Computed values

clean (111) surface of iridium, surface Ir atom (bonded to 9 Ir, and to C of the adsorbate; 0.2 Å above the adsorbate-free surface's top heavy atom; one of 2 alike) beside reacted Cr(CO)6 (split into C4CrO4 (on Ir) and 2 × CO (on Ir)), adsorbed at an areal density of 0.98/nm² by r²SCAN on r²SCAN+rVV10 geometries (remark: other products may be lower) => Bader atomic charge q(Ir) in the electronic ground state 0.09 e, final-state Bader charge of Ir, including the core-hole charge -0.07 e